First-principles data

The neutral Sn(Si) defect (next to 2 Ge, 1 Si and 1 Sn) in SnGeSi (space group No. 6) (24-atom cell, from the pure elements) was studied in PBE+rVV10L (remark: doubtful: it includes the strain energy of another functional's geometry), where its defect formation energy equals -0.01 eV.
Within DFT-PBE, the neutral Sb(Co) defect in costibite cobalt sulfoantimonide (space group No. 31) (24-atom cell, from the pure elements) (remark: doubtful: it includes the strain energy of another functional's geometry) is found to have a defect formation energy of 4.71 eV.
The neutral Vac(Ti) defect in B27 titanium monosilicide (32-atom cell, Si-rich) was studied in DFT-PBE, where its defect formation energy equals 1.71 eV.
The neutral Vac(O) defect (next to 1 Si) in Sn₃SiO₈ (space group No. 65) (24-atom cell, from the pure elements) was studied in DFT-PBE, where its defect formation energy equals 3.64 eV.
Within MACE-MPA-0+D3(BJ) (machine-learned potential), the neutral Vac(As) defect (site 5 of 6) in Al₃Ga₂InAs₆ (space group No. 6) (24-atom cell, from the pure elements) is found to have a defect formation energy of 1.99 eV.
Within DFT-PBEsol, the neutral Vac(Al) defect (site 2 of 3) in Al₃Ga₂As₅ (space group No. 8) (30-atom cell, from the pure elements) (remark: doubtful) is found to have a defect formation energy of 3.64 eV.
Within PET-OMat-S (machine-learned potential), the neutral Vac(P) defect in zinc-blende indium monophosphide (space group No. 216) (32-atom cell, P-rich) is found to have a defect formation energy of 2.18 eV.
Within DFT (LDA), the neutral Vac(In) defect in GaInS₂ (space group No. 160) (28-atom cell, from the pure elements) (remark: doubtful: it includes the strain energy of another functional's geometry) is found to have a defect formation energy of 2.83 eV.
The neutral C(Si) defect in carborundum (SiC) (space group No. 44) (under +2.25% of biaxial strain in the (110) plane, 32-atom cell, Si-rich) was studied in DFT (r2SCAN) (remark: doubtful: it includes the strain energy of another functional's geometry), where its defect formation energy equals 5.04 eV.
The neutral Vac(P) defect (site 2 of 6) in AlGaP₂ (space group No. 8) (36-atom cell, from the pure elements) was studied in PET-OMat-S (machine-learned potential), where its defect formation energy equals 3.17 eV.
The neutral Sᵢ defect in rock-salt cadmium monosulfide (32-atom cell, S-rich) was studied in DFT-PBE (remark: doubtful: it includes the strain energy of another functional's geometry), where its defect formation energy equals 1.66 eV.
The neutral Gaᵢ defect in GaInScN₃ (space group No. 156) (24-atom cell, from the pure elements) was studied in SevenNet-0 (machine-learned potential), where its defect formation energy equals 3.40 eV.
Within MACE-MPA-0 (machine-learned potential), the neutral Vac(Se) defect in Ga₂TeSe (space group No. 160) (28-atom cell, from the pure elements) (remark: doubtful: it includes the strain energy of another functional's geometry) is found to have a defect formation energy of 2.61 eV.
Within vdW-DF-cx, the neutral Vac(Cs) defect in CsSb₂S₄ (space group No. 2) (28-atom cell, from the pure elements) (remark: doubtful: it includes the strain energy of another functional's geometry) is found to have a defect formation energy of 4.11 eV.
The neutral Vac(N) defect (site 8 of 8) in Ge₃Si₃N₈ (space group No. 9) (28-atom cell, from the pure elements) was studied in PET-OMat-S (machine-learned potential), where its defect formation energy equals 4.21 eV.
The neutral W(Si) defect (next to 2 Nb, 5 Si and 3 W) in NbWSi₄ (space group No. 12) (36-atom cell, from the pure elements) was studied in DFT (r2SCAN) (remark: doubtful: it includes the strain energy of another functional's geometry), where its defect formation energy equals 2.58 eV.
Within rev-vdW-DF2, the neutral Se(Mo) defect in MoTaS₂Se₂ (space group No. 187) (24-atom cell, from the pure elements) (remark: doubtful: it includes the strain energy of another functional's geometry) is found to have a defect formation energy of 4.95 eV.
A neutral Sb vacancy (site 2 of 2) in In6P3AsSb2 (space group P3m1) (36-atom cell, from the pure elements) was studied in DFT-PBE (remark: doubtful), where its defect formation energy equals 1.48 eV.
The neutral Vac(In) defect in cubic indium mononitride (32-atom cell, In-rich) was studied in PET-OMat-S (machine-learned potential), where its defect formation energy equals 6.09 eV.
Within DFT-PBE, the neutral Oᵢ defect in ZrHfH₄ (space group No. 74) (24-atom cell, from the pure elements) (remark: doubtful: it includes the strain energy of another functional's geometry) is found to have a defect formation energy of -2.95 eV.
The neutral S(Ge) defect (site 2 of 3) in SnGe₃SSe₃ (space group No. 6) (32-atom cell, from the pure elements) was studied in DFT (LDA) (remark: doubtful: it includes the strain energy of another functional's geometry), where its defect formation energy equals 1.37 eV.
The neutral Oᵢ defect in CdCl2-type cadmium dibromide (36-atom cell, Br-rich) was studied in MACE-MPA-0+D3(BJ) (machine-learned potential), where its defect formation energy equals 0.44 eV.
Within DFT-PBEsol, a neutral Li vacancy (2-fold site) in LiH2OBr (space group Cmcm) (40-atom cell, from the pure elements) is found to have a defect formation energy of 4.74 eV.
Within DFT-PBE, the neutral Vac(Al) defect (next to 8 Al and 4 Nb) in Al₆NbTa (space group No. 123) (32-atom cell, from the pure elements) is found to have a defect formation energy of 2.10 eV.
Within DFT-PBEsol, the neutral Se(Mn) defect in Mn₂TeSe (space group No. 166) (28-atom cell, from the pure elements) (remark: doubtful) is found to have a defect formation energy of 0.36 eV.
Within PBE+D3, the neutral Vac(Ga) defect in CuAu-I ordered GaInAs₂ (space group No. 115) (32-atom cell, from the pure elements) (remark: doubtful: it includes the strain energy of another functional's geometry) is found to have a defect formation energy of 3.00 eV.
The neutral Vac(O) defect (site 4 of 4) in Nb₂HfBa₃O₉ (space group No. 123) (30-atom cell, from the pure elements) was studied in vdW-DF-C09 (remark: doubtful: it includes the strain energy of another functional's geometry), where its defect formation energy equals 7.29 eV.
Within MACE-MPA-0 (machine-learned potential), a neutral Te vacancy (next to 3 Ge and 3 Sc) in Sc2Ge2Te5 (space group P-3m1) (36-atom cell, from the pure elements) (remark: doubtful: it includes the strain energy of another functional's geometry) is found to have a defect formation energy of 2.17 eV.
The neutral Oᵢ defect in Ge₅SiN₈ (space group No. 216) (28-atom cell, from the pure elements) was studied in PBE+D3(BJ), where its defect formation energy equals 1.36 eV.
The neutral Vac(Zn) defect (site 1 of 3) in Zn₃CdMg₂Se₆ (space group No. 156) (36-atom cell, from the pure elements) was studied in SevenNet-l3i5 (machine-learned potential), where its defect formation energy equals 3.23 eV.
The neutral Tiᵢ defect in TiCdCu₂S₄ (space group No. 121) (32-atom cell, from the pure elements) was studied in MACE-MPA-0+D3(BJ) (machine-learned potential), where its defect formation energy equals -0.66 eV.
Within DFT-PBE, the neutral Vac(O) defect (4-fold site) in TiZrHf₂O₈ (space group No. 111) (24-atom cell, from the pure elements) (remark: doubtful: it includes the strain energy of another functional's geometry) is found to have a defect formation energy of 5.48 eV.